DFT results

DFT-r2SCAN predicts that Y3Sn4 (space group Cmcm, No. 63) has a modulus of elasticity in shear of 38.9 GPa, a modulus of elasticity of 97.6 GPa, a ν of 0.25, a crystal density of 6.41 g/cm^3, an incompressibility K of 65.9 GPa and an elastic anisotropy index Aᵁ of 0.24.
r2SCAN+rVV10 predicts that Bi2SeS2 (space group R-3m, No. 166) has a modulus of elasticity in shear of 20.7 GPa, a modulus of elasticity of 51.9 GPa, a ν of 0.25, a crystal density of 6.86 g/cm^3, an incompressibility K of 30.7 GPa and an elastic anisotropy index Aᵁ of 1.7.
DFT-r2SCAN gives Nd2Co2SiC (space group Immm, No. 71) a modulus of elasticity in shear of 39.8 GPa, a modulus of elasticity of 106 GPa, a ν of 0.34, a crystal density of 6.97 g/cm^3, an incompressibility K of 104 GPa and an elastic anisotropy index Aᵁ of 1.9.
DFT-r2SCAN predicts that Y4Ir2Pd (space group R-3m, No. 166) has a modulus of elasticity in shear of 39.2 GPa, a modulus of elasticity of 104 GPa, a ν of 0.33, a crystal density of 8.81 g/cm^3, an incompressibility K of 102 GPa and an elastic anisotropy index Aᵁ of 0.83.
DFT-r2SCAN predicts that LaPt3AuB (space group P6/mmm, No. 191) has a modulus of elasticity in shear of 54.7 GPa, a modulus of elasticity of 148 GPa, a ν of 0.36, a crystal density of 15 g/cm^3, an incompressibility K of 170 GPa and an elastic anisotropy index Aᵁ of 1.1.
DFT-r2SCAN gives Sc4SnCBi (space group Cmcm, No. 63) a modulus of elasticity in shear of 47.5 GPa, a modulus of elasticity of 119 GPa, a ν of 0.25, a crystal density of 5.73 g/cm^3, an incompressibility K of 80.4 GPa and an elastic anisotropy index Aᵁ of 1.1.
DFT-r2SCAN predicts that Pt5GaSn (space group P4/mmm, No. 123) has a modulus of elasticity in shear of 68.6 GPa, a modulus of elasticity of 184 GPa, a ν of 0.34, a crystal density of 16.4 g/cm^3, an incompressibility K of 197 GPa and an elastic anisotropy index Aᵁ of 0.62.
r2SCAN+U+rVV10 gives FeSn2(BO3)2 (space group C2/m) a modulus of elasticity in shear of 19.7 GPa, a modulus of elasticity of 50.3 GPa, a ν of 0.27, a crystal density of 4.84 g/cm^3, an incompressibility K of 33.1 GPa and an elastic anisotropy index Aᵁ of 1.4.
r2SCAN+U predicts that ZnCoP2O7 (space group P-1, No. 2) has a modulus of elasticity in shear of 52.7 GPa, a modulus of elasticity of 130 GPa, a ν of 0.23, a crystal density of 4.16 g/cm^3, an incompressibility K of 67.3 GPa and an elastic anisotropy index Aᵁ of 1.3.
DFT-r2SCAN gives Ni5Pd (space group Pmmn) a modulus of elasticity in shear of 91.9 GPa, a modulus of elasticity of 240 GPa, a ν of 0.31, a crystal density of 9.75 g/cm^3, an incompressibility K of 208 GPa and an elastic anisotropy index Aᵁ of 0.64.
DFT-r2SCAN gives CaMgTi2O6 (space group R3, No. 146) a modulus of elasticity in shear of 78.5 GPa, a modulus of elasticity of 202 GPa, a ν of 0.29, a crystal density of 3.84 g/cm^3, an incompressibility K of 155 GPa and an elastic anisotropy index Aᵁ of 0.54.
DFT-r2SCAN predicts that Mg14InBi (space group P-6m2) has a modulus of elasticity in shear of 17.7 GPa, a modulus of elasticity of 46.5 GPa, a ν of 0.31, a crystal density of 3.01 g/cm^3, an incompressibility K of 41.8 GPa and an elastic anisotropy index Aᵁ of 0.08.